Calculated properties

[r2SCAN + Boltzmann transport] Pt5AgSi [P4/mmm] (remark: this method missed its lab check): a-axis phonon-limited resistivity at 673 K = 28.7 μΩ·cm, phonon-limited electrical resistivity along c at 673 K = 34.2 μΩ·cm, direction-averaged phonon-limited resistivity at 673 K = 30.3 μΩ·cm
[transition-state theory on optB88-vdW//r2SCAN+rVV10] clean molybdenum (110) surface, MoCl5 adsorbed on a full inhibitor layer of N,N-dimethylaniline (bound by PhNMe2 → C8H10N* + ½ H2; 2.0 per nm²), less one molecule per cell,, 1.54 nm² supercell, gas pressure 10 Pa (remark: not checked against measurements; with estimated vibrations): log10(equilibrium coverage) of the molecularly adsorbed species at 400 °C, as a fraction of sites and with reactions neglected = 0.0